TaAu2 (space group Cmcm) | DFT-r2SCAN | modulus of rigidity (G): 67 GPa | modulus of elasticity: 180 GPa
Cs2PtHfTe4 (space group P2/m) | DFT-r2SCAN | modulus of rigidity (G): 14 GPa | modulus of elasticity: 35 GPa